Computed values

Cs2NaCrF6 [#225], V_Cr^{×} defect, periodic cell with 40 atoms
functional: r²SCAN+rVV10
total spin moment m_s of the cell: 6 μ_B
largest on-site spin moment: 1.889 μ_B

Cs2Tl3Br5 [#12], S_Br defect (next to 2 Tl), 1 out of 15
functional: r²SCAN+D3(BJ)
total spin moment m_s of the cell: 1 μ_B
largest on-site spin moment: 0.439 μ_B

ordered HfS0.25Se1.75 [#6], Hf_i^{×} defect, periodic cell with 24 atoms
functional: HSE06+D3(BJ)
calculated width of the largest electronic gap close to E_F: 0.287 eV
calculated energy gap between occupied and unoccupied states: 0.000 eV

MnAuCuAl [#216]
functional: MACE-MPA-0 (machine-learned potential)
remark: without LO-TO splitting
ω_max(Γ): 239 cm⁻¹

Hf2TaNb3N6 [#156], Zr_Hf defect (site 1 of 2), 1 out of 8
functional: DFT (r2SCAN)
remark: doubtful
ΔE_sub: -0.04 eV

TiFeNiAl [#216], V_Fe^{×} defect, periodic cell with 32 atoms
functional: DFT (r2SCAN)
remark: doubtful
average outward relaxation of the first-neighbor shell around the defect: -0.024 Å
displacement d_max of the most displaced host atom: 0.055 Å

rhenium ditelluride, V_Te^{×} defect (site 2 of 4) in a sheet, periodic cell with 36 atoms
functional: HISS
remark: doubtful
ionization potential: 5.00 eV

terbium oxytelluride [#139]
functional: HSE03
net magnetization: 2.40 μB per atom